First-principles data

[WC] Hf4TaNb2C7 in Cm, #8 (remark: doubtful: it includes the strain energy of another functional's geometry): mixing energy relative to Hf4Nb3C7 and Hf4Ta3C7 in the C2/m structure = -0.738 meV/atom